Simulation summary

formula & theory & remark & static dielectric constant ε0 \\
\hline
a-Ta2O5–Nb2O5–Bi2O3–GeO2 (55 mol% Ta2O5, 15.3 mol% Nb2O5, 9.9 mol% Bi2O3, 19.8 mol% GeO2) & r²SCAN & a learned potential made the glass & 18.710 \\
a-In2O3–SiO2 (53.8 mol% In2O3, 46.2 mol% SiO2) & r²SCAN & a learned potential made the glass & 11.597 \\
amorphous Nb31Hf30La26Y13 oxide & r²SCAN & a learned potential made the glass & 21.595 \\
amorphous Si46Te54 & r²SCAN & a learned potential made the glass & 11.616 \\
a-ZrO2–BaO–SiO2 (58 mol% ZrO2, 33 mol% BaO, 9 mol% SiO2) & r²SCAN & a learned potential made the glass & 16.432 \\
a-SiO2–B2O3–SrO (86.2 mol% SiO2, 6.4 mol% B2O3, 7.4 mol% SrO) & r²SCAN & a learned potential made the glass & 4.195 \\
a-Al2O3–ZrO2 (57.5 mol% Al2O3, 42.5 mol% ZrO2) & r²SCAN & a learned potential made the glass & 13.059 \\
amorphous La43Al23Hf20Nb14 oxide & r²SCAN & a learned potential made the glass & 19.872 \\
amorphous Al58B28P14 oxide & r²SCAN & a learned potential made the glass & 5.464 \\